Computed values

[r2SCAN meta-GGA] In-Ga-Zn oxide (amorphous, 1:3:6 metal atomic ratio), Zn atom (bonded to 6 O; 3.48 Å from the defect) at an O vacancy (charge 0; the missing O was bonded to 2 In, 1 Ga and 1 Zn; nearest metals Zn at 1.8 Å, In at 1.8 Å, Ga at 2.3 Å, In at 2.6 Å and Zn at 3.3 Å) (remark: not checked against measurements; a learned potential made the glass; it may ionize in a larger cell; with the core hole its sign may differ): Zn 1s BE shift (initial state only) vs. mean Zn BE of the defect-free film = -0.06 eV, initial-state Zn 1s core-level shift (CLS) from the same atom's binding energy in the pristine structure = 0.16 eV